compound & space group & system & theory & remark & result \\
\hline
Cs2PtF4Cl2 & I4/mmm & Ba substituting for Cs, 1 in 8 & LDA & doubtful & total spin moment ms of the cell 0.313 Bohr magnetons; maximum atom-resolved spin moment 0.039 Bohr magnetons \\
Ga2BP3 & P3m1 & neutral boron vacancy (site 2 of 2), 48 atoms/cell & r²SCAN & doubtful: the moment doesn't fit the electron count, so bands are partly filled on this k-mesh & total spin moment ms of the cell 0.556 Bohr magnetons; maximum atom-resolved spin moment 0.067 Bohr magnetons \\
BeY3CrS7 & P63 & antimony replacing sulfur (site 2 of 3), substitution level 1/14 & TASK & not the ground state & total spin moment ms of the cell 5 Bohr magnetons; maximum atom-resolved spin moment 3.389 Bohr magnetons \\
LiCd2AlSe4 & I-4 & lead replacing aluminum, substitution level 1/5 & GGA-PBEsol & - & total spin moment ms of the cell 0.926 Bohr magnetons; maximum atom-resolved spin moment 0.120 Bohr magnetons \\
Na2NbVS4 & P-6m2 & hafnium replacing vanadium, substitution level 1/4 & B1WC & doubtful & total spin moment ms of the cell 0.500 Bohr magnetons; maximum atom-resolved spin moment 0.096 Bohr magnetons \\
Heusler TiCu2Al & - & vanadium replacing titanium, 25% V-doped & SCAN & doubtful & total spin moment ms of the cell 2.506 Bohr magnetons \\
SnCl2 & C2/m & neutral Cl vacancy (site 1 of 3), 27-atom cell & BEEF-vdW & - & total spin moment ms of the cell 0.998 Bohr magnetons; maximum atom-resolved spin moment 0.205 Bohr magnetons \\
wurtzite indium(III) arsenide & - & tantalum replacing indium, 4.17% Ta-doped & r²SCAN & doubtful: the moment doesn't fit the electron count, so bands are partly filled on this k-mesh & total spin moment ms of the cell 1.75 Bohr magnetons; maximum atom-resolved spin moment 0.943 Bohr magnetons \\
wolframite-type nickel(II) tungstate & - & phosphorus replacing nickel, substitution level 1/4 & r²SCAN+rVV10 & not the ground state & total spin moment ms of the cell 5 Bohr magnetons; maximum atom-resolved spin moment 1.669 Bohr magnetons \\
CaCu3Sn4O12 & Im-3 & neutral tin vacancy, 40 atoms/cell & GGA-PBEsol & - & total spin moment ms of the cell 2 Bohr magnetons; maximum atom-resolved spin moment 0.183 Bohr magnetons \\
ScAg3As2O8 & C2/m & nitrogen replacing oxygen (site 1 of 3), substitution level 1/16 & r²SCAN & - & total spin moment ms of the cell 1 Bohr magnetons; maximum atom-resolved spin moment 0.633 Bohr magnetons \\
alpha-cristobalite GeO2 & P41212 & Ag substituting for Ge, 1 in 8 & TM & - & total spin moment ms of the cell 1 Bohr magnetons; maximum atom-resolved spin moment 0.183 Bohr magnetons \\
ordered Sc0.5In0.25Al0.25N & P4mm & lead replacing scandium (site 2 of 2), substitution level 1/8 & r²SCAN+rVV10 & doubtful: the moment doesn't fit the electron count, so bands are partly filled on this k-mesh & total spin moment ms of the cell 0.762 Bohr magnetons; maximum atom-resolved spin moment 0.149 Bohr magnetons \\
K2Cr2O7 & C2/c & neutral Cr vacancy, 44-atom cell & r²SCAN+rVV10 & - & total spin moment ms of the cell 6 Bohr magnetons; maximum atom-resolved spin moment 1.700 Bohr magnetons \\
Cs4In2SeCl9 & Cm & pair in the far arrangement & AM05 & - & total spin moment ms of the cell 2 Bohr magnetons; maximum atom-resolved spin moment 0.507 Bohr magnetons \\
MgHfN2 & I41/amd & gold replacing magnesium, substitution level 1/8 & LDA & doubtful & total spin moment ms of the cell 0.296 Bohr magnetons; maximum atom-resolved spin moment 0.102 Bohr magnetons \\
WAlO4 & C2/m & Pb substituting for Al, 1 in 6 & GGA-PBEsol & - & total spin moment ms of the cell 1 Bohr magnetons \\
RbSrSb & P4/nmm & silicon replacing antimony, substitution level 1/8 & r²SCAN & - & total spin moment ms of the cell 0.999 Bohr magnetons; maximum atom-resolved spin moment 0.180 Bohr magnetons \\
ordered Hf0.25Zr0.75O2 & Cm & neutral zirconium vacancy (site 3 of 3), 36 atoms/cell & LDA & - & total spin moment ms of the cell 1.999 Bohr magnetons; maximum atom-resolved spin moment 0.519 Bohr magnetons \\
ordered In0.4Al0.6N & R3m & neutral aluminum vacancy (site 2 of 3), 40 atoms/cell & r²SCAN & - & total spin moment ms of the cell 3 Bohr magnetons \\
ordered In0.4Ga0.6P0.2Sb0.8 & Cm & neutral antimony vacancy (next to 3 Ga and 1 In), 30 atoms/cell & SCAN+rVV10 & doubtful: the moment doesn't fit the electron count, so bands are partly filled on this k-mesh & total spin moment ms of the cell 0.556 Bohr magnetons; maximum atom-resolved spin moment 0.069 Bohr magnetons \\
ordered InP0.5As0.5 & Cm & iron replacing indium (site 1 of 8), substitution level 1/16 & BLYP & doubtful: the moment doesn't fit the electron count, so bands are partly filled on this k-mesh & total spin moment ms of the cell 4.534 Bohr magnetons; maximum atom-resolved spin moment 3.447 Bohr magnetons \\
BeHgZnS3 & Imm2 & arsenic replacing sulfur (next to 2 Be), substitution level 1/15 & BEEF-vdW & - & total spin moment ms of the cell 0.999 Bohr magnetons; maximum atom-resolved spin moment 0.210 Bohr magnetons \\
Na2ThF6 & P321 & oxygen replacing fluorine (3-fold site), substitution level 1/18 & rMS-RPBEl & - & total spin moment ms of the cell 1.001 Bohr magnetons; maximum atom-resolved spin moment 0.734 Bohr magnetons \\